First-principles data

Compound & Method & Shortest C–W bond length between adsorbate and surface [Å] & Shortest H–W bond length between adsorbate and surface [Å] & d(C–H) in the adsorbate [Å] & Maximum C–C bond distance in the adsorbate [Å] \\
\hline
cyclo-CH2CH2CH2CH2CH2CH adsorbed on W(110) & rev-vdW-DF2 & 2.30 & 2.00 & 1.17 & 1.55 \\